r²SCAN+rVV10 run on OH-terminated amorphous SiO2 (4.1 OH/nm²), reaction O-H* + O-Co(iPr-amd)* → (O)2Co* + HiPr-amd (later ligand exchange; following O-H* + Co(iPr-amd)2 → O-Co(iPr-amd)* + HiPr-amd; the grafted Co is bonded to one O of the surface; iPr-amd = N,N'-diisopropylacetamidinato), periodic surface cell, 1.45 nm² (remark: one patch of a glass that a learned potential made; the reference surface isn't in its lowest form) finished: d(H–N) at the TS (bond formed) = 1.52 Å, d(Co–O) at the TS (bond formed) = 2.14 Å, TS bond length of the O–H bond that is cleaved = 1.06 Å, TS bond length of the shorter of the two Co–N bonds that are cleaved = 1.92 Å, transition-state interatomic distance of the Co–N bond broken in the reaction, larger of two values = 2.25 Å, ν_i(TS), lower bound = 151 cm^-1
r²SCAN+rVV10 run on free-standing (001) slab of antipolar orthorhombic (Pbca) HfO2 with 6 cation layers, Miller indices referred to a 10.0 × 5.2 × 5.0 Å cell, under +3% biaxial strain, clean surfaces (remark: not checked against measurements; it may have no barrier to the lower form; only metastable) finished: mean cation–O bond length for 4-coordinate O at the surface = 2.27 Å, mean net Bader charge of surface O coordinated to 4 metal atoms = -1.39 e